Simulation summary

Calculations on the (11-20) surface of Ti2NSb (space group P63/mmc) (8.0 Å film) with PBEsol yield a surface energy of 1.6 J/m2.
Calculations on Hf2Co2Zn (space group Immm) with PET-OMat-S (machine-learned potential) yield a formation energy of -0.4 eV/atom.